Computed values

formula; system; functional; remark; result
Al0.25Ga0.75N(10-10) surface without adsorbates; "reaction NH3(g) → NH2* + H* (dissociative adsorption; NH2 goes to the Ga atom and H to the N atom) at two bonded surface atoms (bare Ga and bare N), 1.29 nm² supercell"; transition-state theory on HSE06-D3(BJ)//r2SCAN+rVV10; "r2SCAN+rVV10 missed its lab check on barriers; one random arrangement of the alloy; the adsorbed state is at another site"; "log10 k_ads→TS (k in s⁻¹) at 700 °C 7.8; log10 k_ads→TS (k in s⁻¹) at 900 °C 8.8; log10 k_ads→TS (k in s⁻¹) at 1100 °C 9.5"
bare amorphous HfO2; "etch step *OH + *OH → *O + H2O(g) (H2O forming from OH and a neighbouring OH; once the site has reacted with 2 HF), 1.19 nm² cell"; transition-state theory on ωB97M-V//r2SCAN+rVV10; "not checked against measurements; one patch of a glass that a learned potential made; the initial surface may have a lower form; the products lie above the transition state"; "lg(k/s⁻¹) for passage over the barrier at 25 °C -13.8; lg(k/s⁻¹) for passage over the barrier at 250 °C -2.1; lg(k/s⁻¹) for passage over the barrier at 600 °C 4.1"
amorphous Si3N4 surface terminated with 4.3 NH2 and 4.3 NH per nm²; "etch step (*N)SiF3 + HF(g) + H2O(g) → *NH + H2O(g) + SiF4(g) (HF breaking the last Si-N back bond, with H2O as the proton's relay; once the site has reacted with 2 HF; the site also has a dative bond to *NH2), Si site with initial bond lengths Si–F 1.61, 1.61 and 1.63 Å, Si–N 1.72 and 2.15 Å, cleavage of the 1.72 Å bond, 1.16 nm² surface cell"; transition-state theory on RPBE//r2SCAN+rVV10; "r2SCAN+rVV10 missed its lab check on barriers; a higher saddle may lie on the way; its edge-sharing tetrahedra may be unusually reactive; one patch of a glass that a learned potential made; one site of one small amorphous model; the surface is metastable, as it has a lower form"; "log10 of the elementary-step rate constant in s⁻¹ from the adsorbed state at T = 25 °C -13.9; log10 of the elementary-step rate constant in s⁻¹ from the adsorbed state at T = 250 °C -3.0; log10 of the elementary-step rate constant in s⁻¹ from the adsorbed state at T = 600 °C 2.8"
otherwise H-covered Si(110); reaction Si2H6(g) → Si2H5* + H* (dissociative adsorption) at two bonded surface atoms (bare Ge and bare Ge), 1.25 nm² cell; transition-state theory on rev-vdW-DF2//r2SCAN+rVV10; r2SCAN+rVV10 missed its lab check on barriers; "log10 k_ads→TS (k in s⁻¹) at 800 °C 8.6; log10 k_ads→TS (k in s⁻¹) at 1000 °C 9.1"
H-covered 4H-SiC(11-20); reaction SiH2(g) + H* → SiH3* (insertion in a surface bond) at a surface Si atom, 1.07 nm² supercell; transition-state theory on HSE06-D3(BJ)//r2SCAN+rVV10; not checked against measurements; "log10 k_ads→TS (k in s⁻¹) at 1100 °C 12.5; log10 k_ads→TS (k in s⁻¹) at 1350 °C 12.5; log10 k_ads→TS (k in s⁻¹) at 1600 °C 12.5"
Si(111):Cl with one Cl per top Si; "etch step Cl(g) → Cl (on the site's own Si), with the surface's Si-Si and Si-Si (the named bond) parted (the first reaction of Cl• near the Si-Si back bond of (*Si)2SiCl2; once the site has reacted with 1 Cl2), 1.15 nm² supercell"; transition-state theory on HSE06-D3(BJ)//r2SCAN+rVV10; "this method missed its lab check on barriers; an adsorbed atom starts beneath the surface; another bond may react more easily; includes the strain of a crowded layer; semilocal DFT tends to lower or remove radicals' barriers"; "log10 k_ads→TS (s⁻¹) at 25 °C, adsorbed state as reactant 4.5; log10 k_ads→TS (s⁻¹) at 250 °C, adsorbed state as reactant 7.8; log10 k_ads→TS (s⁻¹) at 600 °C, adsorbed state as reactant 9.5"
otherwise clean Ge(001)-2×1, strained by −3.0% in its plane; "reaction SiH2* → SiH* + H* (decomposition of an adsorbed fragment; the group's H moves to a surface Ge atom that is two bonds from its site) bridging the two atoms of one dimer (Ge and Ge), 2.41 nm² cell"; transition-state theory on rev-vdW-DF2//r2SCAN+rVV10; "r2SCAN+rVV10 missed its lab check on barriers; the surface rearranged as it relaxed"; "log10[k(300 °C)/s⁻¹] 1.9; log10[k(400 °C)/s⁻¹] 3.5; log10[k(500 °C)/s⁻¹] 4.8"
Nb(110) with its terrace covered by 0.8 F per nm²; etch step *NbOF2 + *F → NbOF3(g) (the Nb is an adatom, and takes F from the terrace), 1.23 nm² supercell; transition-state theory on RPBE//r2SCAN+rVV10; "not checked against measurements; its electronic state is in doubt; the products lie above the transition state; the saddle may be that of another motion"; "lg(k/s⁻¹) for passage over the barrier at 25 °C 4.6; lg(k/s⁻¹) for passage over the barrier at 250 °C 8.1; lg(k/s⁻¹) for passage over the barrier at 600 °C 10.0"